## cubic W (Im-3m, cubic), H atoms randomly occupying interstitial sites, defect-to-lattice-site ratio 6.0:100, frozen ions, orientationally averaged
LDA + Kubo-Greenwood on PBEsol geometries results
remark: not checked against measurements
residual resistivity ρ0: 4.4 μΩ·cm
ρ_res/c (c = defect concentration): 0.73 μΩ cm per % of sites

## trigonal Ta2N (P-3m1, trigonal), O randomly substituted for N, N-site fraction 9%, overall site fraction 3.0/100, no phonons, direction-averaged
PBEsol + Kubo-Greenwood results
remark: not checked against measurements; over 15% unsure, as the sampled cells differ; the extrapolation to zero broadening is over 20% unsure
residual resistivity ρ0: 15.0 μΩ·cm
ρ_res/c (c = defect concentration): 5.0 μΩ cm per % of sites

## TaC (Fm-3m), randomly placed O atoms on C sites, 5.8 per 100 lattice sites, or 12% of the C sites, atoms at rest, averaged over directions
PBEsol + Kubo-Greenwood results
remark: not checked against measurements
residual resistivity ρ0: 48.0 μΩ·cm
ρ_res/c (c = defect concentration): 8.3 μΩ cm per % of sites

## hexagonal Co (P63/mmc, hexagonal), Si randomly substituted for Co, 6.2 for every 100 sites of the host lattice, starting from ferromagnetic order, stationary atoms, mean over transport directions, conductivities of both spins summed
PBEsol + Kubo-Greenwood results
remark: not checked against measurements; spin mixing could raise it
residual resistivity ρ0: 23.7 μΩ·cm
ρ_res/c (c = defect concentration): 3.8 μΩ cm per % of sites

## tetragonal TaAl3 (I4/mmm, tetragonal), Al randomly substituted for Ta, D0₂₂ structure, 6.2 defects per 100 lattice sites, i.e. 25% of the Ta sublattice, static lattice, directionally averaged
r²SCAN + Kubo-Greenwood on PBEsol geometries results
remark: not checked against measurements; unreliable and perhaps mostly an artifact, as the method gives even the perfect crystal a sizable resistivity; the host has few or slow carriers, so it may be off severalfold; spin-orbit coupling, which is left out, would probably raise it
residual resistivity ρ0: 186 μΩ·cm
ρ_res/c (c = defect concentration): 30 μΩ cm per % of sites

## Al3Zr (I4/mmm), randomly placed interstitial O atoms, D023 structure, 12.0 per 100 lattice sites, atoms at rest, averaged over directions
PBEsol + Kubo-Greenwood results
remark: not checked against measurements
residual resistivity ρ0: 195 μΩ·cm
ρ_res/c (c = defect concentration): 16 μΩ cm per % of sites

## ZrSi2 (Cmcm), antisite disorder, long-range order parameter 0.89, where 1 is ordered and 0 random, atoms at rest, averaged over directions
PBEsol + Kubo-Greenwood results
remark: not checked against measurements
residual resistivity ρ0: 149 μΩ·cm

## tetragonal Al2Cu (I4/mcm, tetragonal), H atoms randomly occupying interstitial sites, defect-to-lattice-site ratio 6.2:100, frozen ions, orientationally averaged
LDA + Kubo-Greenwood on PBEsol geometries results
remark: not checked against measurements
residual resistivity ρ0: 10.8 μΩ·cm
ρ_res/c (c = defect concentration): 1.7 μΩ cm per % of sites

## a-WSi2, melt-and-quench structure, atoms held fixed
PBEsol + Kubo-Greenwood results
remark: the same calculation in r2SCAN missed its lab check on glasses; the true value may be far higher, owing to localization; such Si-rich glasses come out far too low; not fully relaxed; a learned potential made the glass
residual resistivity: 289 μΩ·cm

## tetragonal Mo2N (I41/amd, tetragonal), H randomly substituted for N, N-site fraction 36%, overall site fraction 12.0/100, no phonons, direction-averaged
r²SCAN + Kubo-Greenwood on PBEsol geometries results
remark: not checked against measurements; the perfect host distorts too; even the perfect host changes shape in PBEsol, so it may not keep this structure
residual resistivity ρ0: 73.8 μΩ·cm
ρ_res/c (c = defect concentration): 6.2 μΩ cm per % of sites

## Ru (P63/mmc), randomly placed interstitial O atoms, 6.2 per 100 lattice sites, atoms at rest, averaged over directions
r²SCAN + Kubo-Greenwood on PBEsol geometries results
remark: not checked against measurements
residual resistivity ρ0: 40.9 μΩ·cm
ρ_res/c (c = defect concentration): 6.5 μΩ cm per % of sites

## cubic Ta (Im-3m, cubic), Al randomly substituted for Ta, defect-to-lattice-site ratio 12.0:100, frozen ions, orientationally averaged
LDA + Kubo-Greenwood on PBEsol geometries results
remark: not checked against measurements
residual resistivity ρ0: 57.2 μΩ·cm
ρ_res/c (c = defect concentration): 4.8 μΩ cm per % of sites

## TiAl (P4/mmm), randomly placed Ti atoms on Al sites, 2.9 per 100 lattice sites, or 6% of the Al sites, atoms at rest, averaged over directions
LDA + Kubo-Greenwood on PBEsol geometries results
remark: not checked against measurements
residual resistivity ρ0: 57.2 μΩ·cm
ρ_res/c (c = defect concentration): 19 μΩ cm per % of sites

## a-AuAl2, melt-and-quench structure, atoms held fixed
r²SCAN + Kubo-Greenwood on PBEsol geometries results
remark: this method missed its lab check on glasses; a learned potential made the glass
residual resistivity: 82.2 μΩ·cm

## cubic NiSi2 (Fm-3m, cubic), B randomly substituted for Si, Si-site fraction 4%, overall site fraction 2.9/100, no phonons, direction-averaged
LDA + Kubo-Greenwood on PBEsol geometries results
remark: not checked against measurements; over 15% unsure, as the sampled cells differ; the extrapolation to zero broadening is over 20% unsure; may be somewhat high, as the method gives the perfect crystal a resistivity too
residual resistivity ρ0: 4.7 μΩ·cm
ρ_res/c (c = defect concentration): 1.6 μΩ cm per % of sites

## orthorhombic AlHf (Cmcm, orthorhombic), Al randomly substituted for Hf, Hf-site fraction 12%, overall site fraction 6.2/100, no phonons, direction-averaged
LDA + Kubo-Greenwood on PBEsol geometries results
remark: not checked against measurements
residual resistivity ρ0: 122 μΩ·cm
ρ_res/c (c = defect concentration): 20 μΩ cm per % of sites

## a-W65O35, melt-and-quench structure, atoms held fixed
LDA + Kubo-Greenwood on PBEsol geometries results
remark: the same calculation in r2SCAN missed its lab check on glasses; its elements have begun to separate, so it may depend on the cell's size; not fully relaxed; a learned potential made the glass
residual resistivity: 234 μΩ·cm

## hexagonal Ti (P63/mmc, hexagonal), C atoms randomly occupying interstitial sites, defect-to-lattice-site ratio 3.1:100, frozen ions, orientationally averaged
LDA + Kubo-Greenwood on PBEsol geometries results
remark: not checked against measurements; the extrapolation to zero broadening is over 20% unsure; may be somewhat high, as the method gives the perfect crystal a resistivity too
residual resistivity ρ0: 44.5 μΩ·cm
ρ_res/c (c = defect concentration): 14 μΩ cm per % of sites

## hexagonal WC (P-6m2, hexagonal), Cl randomly substituted for C, C-site fraction 12%, overall site fraction 5.9/100, no phonons, direction-averaged
LDA + Kubo-Greenwood on PBEsol geometries results
remark: not checked against measurements; over 15% unsure, as the sampled cells differ
residual resistivity ρ0: 94.5 μΩ·cm
ρ_res/c (c = defect concentration): 16 μΩ cm per % of sites

## orthorhombic IrSi (Pnma, orthorhombic), Si randomly substituted for Ir, Ir-site fraction 24%, overall site fraction 12.0/100, no phonons, direction-averaged
LDA + Kubo-Greenwood on PBEsol geometries results
remark: not checked against measurements; the true value may be far higher, owing to localization; part may come from the host's own distortion; a cell changed shape, which a film might not allow
residual resistivity ρ0: 393 μΩ·cm
ρ_res/c (c = defect concentration): 33 μΩ cm per % of sites

## cubic RuSi (Pm-3m, cubic), anti-site disordering, degree of long-range order η = 0.91, 1 for perfect order, 0 for a random alloy, no lattice vibrations, isotropic average
r²SCAN + Kubo-Greenwood on PBEsol geometries results
remark: not checked against measurements
residual resistivity ρ0: 129 μΩ·cm

## orthorhombic PdSi (Pnma, orthorhombic), anti-site disordering, degree of long-range order η = 0.75, 1 for perfect order, 0 for a random alloy, no lattice vibrations, isotropic average
r²SCAN + Kubo-Greenwood on PBEsol geometries results
remark: not checked against measurements; a cell changed shape, which a film might not allow
residual resistivity ρ0: 149 μΩ·cm

## cubic OsSi (Pm-3m, cubic), Os randomly substituted for Si, Si-site fraction 12%, overall site fraction 6.1/100, no phonons, direction-averaged
LDA + Kubo-Greenwood on PBEsol geometries results
remark: not checked against measurements; run without spin, though such a defect may be magnetic; spin-orbit coupling, which is left out, would probably raise it
residual resistivity ρ0: 153 μΩ·cm
ρ_res/c (c = defect concentration): 25 μΩ cm per % of sites

## tetragonal NbAl3 (I4/mmm, tetragonal), randomly distributed Al vacancies, D0₂₂ structure, 3.1 defects per 100 lattice sites, i.e. 4% of the Al sublattice, static lattice, directionally averaged
r²SCAN + Kubo-Greenwood on PBEsol geometries results
remark: not checked against measurements; unreliable and perhaps mostly an artifact, as the method gives even the perfect crystal a sizable resistivity; the host has few or slow carriers, so it may be off severalfold
residual resistivity ρ0: 162 μΩ·cm
ρ_res/c (c = defect concentration): 52 μΩ cm per % of sites